Calculations on the homogeneous gas-phase protolytic reaction between CrO2Cl2 and HI producing CrO2ClI and HCl with ωB97X-D3(BJ) yield a r(Cr–Cl) of the reacting bond in the first reactant of 2.11 Å, a Mayer bond index for the Cr-Cl bond that reacts in the first reactant of 1.05, a Hirshfeld partial charge on the Cr atom of the first reactant of 0.70 e, a H–I bond length (reacting bond, second reactant) of 1.61 Å and a Mayer's bond order for the reacting hydrogen-iodine bond in the second-listed reactant of 0.99.